Calculated properties

At the DFT (r2SCAN) level, zinc-blende CdSe (+0.8% isotropic strain within the (110) plane) shows a calculated energy gap of 0.96 eV. Experimentally, unstrained CdSe (zincblende, F-43m) has a band gap of 1.7 eV (300 K). At the HSE06@PBE level, Ga2AlP3 in Cm (3 GPa) shows a calculated energy gap of 2.20 eV. At the DFT-PBEsol level, RuIn2 in I4/mcm (in the unit cell of RuSn2) shows a calculated energy gap of 0.00 eV. According to evGW0@r2SCAN, Ca5Bi2O2 in P4/mmm (+3.6% biaxial strain in (001), no Poisson relaxation) has a calculated energy gap of 2.39 eV. According to hybrid DFT (HSE06), Lu2NiZnO6 in C2/m (in the unit cell of La2NiZnO6) has a calculated energy gap of 2.40 eV. According to DFT (r2SCAN), Hf3NbRh12 in Im-3m (at 8 GPa) has a calculated energy gap of 0.00 eV. According to DFT-PBEsol, CrCo3 in P63/mmc has a calculated energy gap of 0.00 eV. According to DFT (LDA), CdAs2 in I4_122 (+0.8% isotropic strain within the (100) plane) (remark: doubtful: the gap is so narrow that the bands may be crossed or inverted) has a calculated energy gap of 0.07 eV. Experiment gives unstrained CdAs2 (tetragonal, I4122) a band gap of 1.0 eV. According to HSE06+D3(BJ), C5H16N2O10P2 in P-1 has a calculated energy gap of 5.73 eV. At the MS2 level, WPt2S4Se2 in P3m1 shows a calculated energy gap of 0.00 eV. According to hybrid DFT (HSE06), CuCdAlTe3 in Cm has a calculated energy gap of 1.47 eV. According to r2SCAN+SOC, Mg8Ag6AlIn in I4/mmm has a calculated energy gap of 0.00 eV. According to DFT (r2SCAN), NbCo2Sb in Fm-3m has a calculated energy gap of 0.00 eV. According to vdW-DF, Ba5SrLa2In8 in I4/mmm (+1% biaxial strain in the (100) plane) has a calculated energy gap of 0.00 eV. At the PBEsol+DMFT level, VH4 in Cccm shows a calculated energy gap of 0.00 eV. At the DFT (r2SCAN) level, Al6C3N2 in R-3m (12 GPa) shows a calculated energy gap of 0.00 eV.